Simulation summary

r2SCAN predicts that a Si dangling bond (backed by one Ge, one O and one Si) with Sb in place of the Si near the interface of SiO2 on Si0.5Ge0.5(001) strained to Si (0.7 Å into the Si0.5Ge0.5 from interface 2) (remark: one site in one model; shallow levels aren't counted) has a stable charge across the gap of Si0.5Ge0.5 of 0.00 e.